Simulation summary

- Ag2PtMg3 (space group P4/mmm, No. 123): r2SCAN reflectance at 450 nm 74 %, reflectance at 550 nm 70 %, reflectance at 633 nm 77 %, reflectance at 650 nm 79 %